Simulation summary

HSE06 gives a (10$\bar{1}$0)-oriented surface of hexagonal Ca$_{3}$PdIn$_{3}$Ge$_{2}$ (space group P$\bar{6}$2m, no. 189) (18.9 Å thick) a workfunction of 3.27 eV. PBEsol predicts that the (100) surface of Ba2Au (space group I4/mcm) (7.8 Å film) has a workfunction of 2.39 eV. PBEsol predicts that a (110)-oriented surface of tetragonal Ti$_{2}$Nb$_{2}$CN$_{3}$ (space group P4mm, no. 99) (4.3 Å thick) has a workfunction of 3.11 eV. PBEsol gives a (10$\bar{1}$0)-oriented surface of rhombohedral IrNi (space group R$\bar{3}$m, no. 166) (3.8 Å thick) a workfunction of 5.19 eV. HSE06 gives a (110)-oriented surface of cubic IrCoGe$_{2}$ (space group Fm$\bar{3}$m, no. 225) (8.5 Å thick) a workfunction of 4.73 eV. optPBE-vdW predicts that a (100)-oriented surface of tetragonal Ti$_{2}$NiAl (space group I4/mmm, no. 139) (6.2 Å thick) has a workfunction of 4.26 eV. optB86b-vdW predicts that a (110)-oriented surface of monoclinic Pd$_{2}$NiAu$_{3}$Sn$_{6}$ (space group C2/m, no. 12) (8.1 Å thick) has a workfunction of 4.55 eV. HSEsol predicts that a (100)-oriented surface of tetragonal Ag$_{7}$Al (space group I4/mmm, no. 139) (4.0 Å thick) has a workfunction of 4.41 eV. PBEsol gives a (10$\bar{1}$0)-oriented surface of hexagonal Y$_{6}$GaSn$_{2}$ (space group P$\bar{6}$2m, no. 189) (21.3 Å thick) a workfunction of 3.12 eV. PBEsol predicts that a (110)-oriented surface of tetragonal La$_{5}$YAg$_{4}$ (space group P4/mmm, no. 123) (10.6 Å thick) has a workfunction of 2.86 eV. r2SCAN gives Br substituting for S in a sheet of HfSTe (12.5% Br) a workfunction of 4.63 eV. N12 predicts that a (100)-oriented surface of tetragonal MgGa$_{2}$SiN$_{4}$ (space group I$\bar{4}$2m, no. 121) (4.5 Å thick) has a workfunction of 5.45 eV. PBEsol predicts that the (11-20) surface of BaLaZn2Si2 (space group P-3m1) (6.4 Å film) has a workfunction of 3.45 eV. PBEsol gives a (101)-oriented surface of tetragonal Nb$_{4}$ZnSi (space group P4/mcc, no. 124) (3.9 Å thick) a workfunction of 4.20 eV. vdW-DF-C09 predicts that a (110)-oriented surface of tetragonal YTi$_{2}$Co$_{3}$ (space group P4/mmm, no. 123) (6.3 Å thick) has a workfunction of 3.31 eV. LDA gives a free-standing 2D crystal of monoclinic ordered Hf$_{0.5}$Zr$_{0.5}$S$_{1.25}$Te$_{0.75}$ (space group Pm, no. 6) (thickness of 3 layers) (remark: doubtful) a workfunction of 5.33 eV. PBEsol gives a (10$\bar{1}$0)-oriented surface of hexagonal ScNi$_{3}$Ga$_{2}$ (space group P6$_{3}$/mmc, no. 194) (10.5 Å thick) a workfunction of 4.55 eV. r2SCAN gives a (10$\bar{1}$0)-oriented surface of hexagonal YCu$_{3}$Ga$_{2}$ (space group P6$_{3}$/mmc, no. 194) (7.1 Å thick) a workfunction of 4.24 eV. r²SCAN+SOC predicts that a (110)-oriented surface of tetragonal Pt$_{3}$Cu$_{2}$ (space group P4/m, no. 83) (17.2 Å thick) has a workfunction of 4.91 eV. r2SCAN predicts that a (101)-oriented surface of tetragonal MgZr$_{4}$Cu (space group P4/mmm, no. 123) (12.1 Å thick) has a workfunction of 3.25 eV. r2SCAN gives a free-standing 2D crystal of monoclinic NbMoS$_{3}$Se (space group Pm, no. 6) (1-layer-thick film) (remark: doubtful) a workfunction of 5.97 eV. HISS predicts that a (11-20) film of TaWC2 (about 7 Å thick, with Nb for the outermost Ta) has a workfunction of 4.24 eV. PBEsol gives the (110) surface of Ni3AuZn2 (space group P4/mmm) (7.9 Å film) a workfunction of 4.94 eV. HISS gives a (001)-oriented surface of tetragonal TiV (space group P4/nmm, no. 129) (6.4 Å thick) a workfunction of 3.23 eV. HISS predicts that a (010)-oriented surface of monoclinic PdAgS$_{4}$ (space group P2/c, no. 13) (11.6 Å thick) has a workfunction of 5.83 eV. HSE06 predicts that a (110)-oriented surface of tetragonal MgYPt$_{2}$ (space group P4/mmm, no. 123) (4.9 Å thick) (remark: doubtful) has a workfunction of 3.56 eV. v2-sregTM gives the (110) surface of TaNb2Mo3 (space group P4/mmm) (6.8 Å film) a workfunction of 4.73 eV. r2SCAN predicts that a (001) film of Fe2Pt (about 11 Å thick, with Cu for the outermost Fe) has a workfunction of 4.60 eV. HSE12 predicts that a (100)-oriented surface of tetragonal Zr$_{4}$RhGa (space group I422, no. 97) (16.6 Å thick) has a workfunction of 3.31 eV. HSE06 predicts that a (110)-oriented surface of tetragonal CaY$_{2}$Ru (space group P4/mmm, no. 123) (12.0 Å thick) has a workfunction of 3.13 eV. optPBE-vdW predicts that a (001)-oriented surface of orthorhombic PrNiGe$_{2}$ (space group Cmcm, no. 63) (4.2 Å thick) has a workfunction of 4.09 eV. LDA gives a (100)-oriented surface of tetragonal WRhPt (space group I4mm, no. 107) (6.9 Å thick) a workfunction of 4.67 eV.